Simulation summary

At the rev-vdW-DF2 level, a bilayer of GaSe-type GaInTe2 (Te-In-Ga-Te from the bottom) on GaSe-type GaInTe2 (Te-Ga-In-Te from the bottom) in AbbA AbbA stacking (site order: bottom to top, uppercase = anion) (remark: not checked against measurements; sensitive to the choice of valence shells) shows an energy referenced to the AbbA BccB configuration of 94.10 meV per unit cell and an interlayer distance between facing atomic planes of 4.105 angstrom.